Sr<sub>2</sub>Mg<sub>3</sub>Ga<sub>2</sub> intermetallic (C2/m, no. 12) by r²SCAN => R at λ = 450 nm 57 %, R at λ = 550 nm 60 %, R at λ = 633 nm 65 %, R at λ = 650 nm 66 %
Sr5Ga5Si (P-6m2) by r²SCAN => interband part of Im ε(ω) at a photon energy of 0.5 eV 17, interband part of Im ε(ω) at a photon energy of 0.75 eV 16, interband part of Im ε(ω) at a photon energy of 1 eV 18, interband part of Im ε(ω) at a photon energy of 1.25 eV 27, interband part of Im ε(ω) at a photon energy of 1.5 eV 31, interband part of Im ε(ω) at a photon energy of 2 eV 21
dysprosium stannate (Fd-3m, no. 227) by r²SCAN => avg. Bader vol. (Dy) 13.5 Å^3, avg. Bader vol. (Sn) 10.0 Å^3, avg. Bader vol. (O) 13.3 Å^3
irarsite (IrAsS) (P2<sub>1</sub>3, no. 198) by r²SCAN => 5d-projected electron count per Ir site in the occupied bands 7.9, centroid of the occupied Ir 5d PDOS (E<sub>VBM</sub> = 0) -2.44 eV, 4s-projected electron count per As site in the occupied bands 1.6, centroid of the occupied As 4s PDOS (E<sub>VBM</sub> = 0) -10.69 eV, 4p-projected electron count per As site in the occupied bands 3.3, centroid of the occupied As 4p PDOS (E<sub>VBM</sub> = 0) -3.50 eV
CoSrP<sub>2</sub>O<sub>7</sub> (P2<sub>1</sub>/c, no. 14) by HSE06 => largest absolute integrated magnetization in any Co atomic sphere 2.60 μ_B
La3Rh4In7 (C2/m) by r²SCAN => avg. Bader vol. (La) 22.7 Å^3, avg. Bader vol. (Rh) 23.8 Å^3, avg. Bader vol. (In) 22.0 Å^3
Cs<sub>2</sub>EuC<sub>2</sub>O<sub>6</sub> (R-3m, no. 166) by r2SCAN shifted to the HSE06 gap => refractive index for 589 nm light polarised normal to the c axis 1.74, refractive index for 589 nm light polarised parallel to the c-axis 1.61
BaCu<sub>2</sub>Zn<sub>5</sub> intermetallic (Immm, no. 71) by r²SCAN => bulk modulus 48 GPa